DFT results

DFT-PBEsol predicts that ordered Zn0.25Mg0.75Se0.25Te0.25S0.5 in Pmm2 (remark: doubtful) has a hole mass (harmonic mean over directions) of 0.642 m_e.

SG4 gives Sr2AuO2Br in R-3m (remark: doubtful) a hole mass (harmonic mean over directions) of 6.095 m_e.

r²SCAN+D3(BJ) predicts that Zn2F3I in Cm (remark: doubtful) has a hole mass (harmonic mean over directions) of 1.225 m_e.

DFT-PBEsol gives InAl2P2N in I-4m2 a hole mass (harmonic mean over directions) of 0.186 m_e, a shear modulus (Hill average) of 44.06 GPa, a Young's modulus (Hill average) of 114.9 GPa, an elastic constant C11 of 177.6 GPa and an elastic constant C12 of 68.75 GPa.